Computed values

| crystal | system | theory | remark | change in adsorption energy from the clean surface (positive if weaker) [eV] |
|---|---|---|---|---|
| CHOH adsorbed on Mo(321) precovered with 3.0 (CH3)3CN per nm² | 1.67 nm² cell | optB88-vdW//rev-vdW-DF2 | the same calculation in rev-vdW-DF2 missed its lab check on clean surfaces; the layer rearranges into a lower form than its reference; the search may have missed a lower arrangement of the layer; the clean surface's cell may differ in width | 0.30 |